Compound, Case, Method, Remark, ¹⁷O quadrupolar coupling constant C_Q [MHz], Site spin magnetisation (Voronoi-cell integration) [electrons]
baddeleyite-type hafnium dioxide, "F-Mg pair (F_O–Mg_Hf), charge 0, spin 1/2, on the O site with 3 Hf at a mean 2.08 Å, about C1 symmetry, nucleus: O with 3 Hf at 2.03 to 2.16 Å, 2.88 Å from the atom with the most spin", r2SCAN on HSE06 geometries, this charge is never the stable one, -1.03, 0.039
α-aluminium oxide, "Zn-Zn pair (Zn_Al–Zn_Al), charge +1, spin 3/2, about C1 symmetry, nucleus: O with 3 Al at 1.85 to 1.97 Å and 1 Zn at 2.07 Å, 2.69 Å from the atom with the most spin", r2SCAN on HSE06 geometries, the ground state is unsure, -3.44, 0.194